We ran DFT-r2SCAN on the (101) surface of Ho2C2Se [C2/c] and found that its surface energy is 0.8 J/m2.